compound	case	theory	remark	result
hydroxylated α-Al$_{2}$O$_{3}$(0001), with 15.3 bridging OH per nm²	reaction O-H* + O-Ta(OH)4* → (O)2Ta(OH)3* + H2O (condensation; following O-H* + TaCl5 → O-TaCl4* + HCl and then O-TaCl4* + H2O → O-TaCl3(OH)* + HCl and then O-TaCl3(OH)* + H2O → O-TaCl2(OH)2* + HCl and then O-TaCl2(OH)2* + H2O → O-TaCl(OH)3* + HCl and then O-TaCl(OH)3* + H2O → O-Ta(OH)4* + HCl; the grafted Ta is bonded to one O and two OH of the surface), 1.37 nm² cell	RPBE//r²SCAN+rVV10	not checked against measurements	reaction energy ΔE with the products at infinite separation 0.07 eV; reaction energy, separated-product limit, at the best site found -0.01 eV; energy of reaction to the adsorbed products, without desorption 0.43 eV; E$_{des}$ of the gas-phase product -0.36 eV
bare tetragonal SrTiO3(001), SrO-ended	etch step SF6(g) → 2 F (each on 2 Sr) + SF4 (on 1 Sr), where the SF4 is held only through its F, with no bond from its S to the surface (SF6 breaking its S-F bond), 1.21 nm² cell	RPBE//r²SCAN+rVV10	not checked against measurements	E$_{ads}$ before reaction (negative = bound) 0.13 eV; E(product) − E(separated reactants) -1.10 eV